DFT results

We ran HSE06 hybrid DFT on Tc(Si) in alpha-quartz silica (charge +2, spin 1/2, about C2 symmetry, nucleus: Si with 4 O at 1.58 to 1.74 Å, 3.28 Å from the atom with the most spin, mean of 2 alike) (remark: the isotropic part lacks core polarization) and found that its eigenvalue of A(²⁹Si) closest to zero is -1.91 MHz, its intermediate-magnitude principal value of the ²⁹Si hyperfine tensor is -1.99 MHz and its largest-magnitude principal value of the ²⁹Si hyperfine tensor is -4.64 MHz.